First-principles data

gaseous CF3CH2CHF2, name: 1,1,1,3,3-pentafluoropropane by binary-encounter-Bethe (BEB) theory on G0W0 levels//ωB97X-D3(BJ) (remark: not checked against measurements) → total cross section for ionization by electron impact at 200 eV 10.4 Å², total cross section for ionization by electron impact at 500 eV 6.82 Å², total cross section for ionization by electron impact at 1000 eV 4.33 Å²
gaseous NiI, name: nickel monoiodide by binary-encounter-Bethe (BEB) theory on Hartree-Fock orbitals with an ωB97M-V threshold (remark: not checked against measurements; its ionization threshold is unsure) → total cross section for ionization by electron impact at 200 eV 6.83 Å², total cross section for ionization by electron impact at 500 eV 4.21 Å², total cross section for ionization by electron impact at 1000 eV 2.64 Å²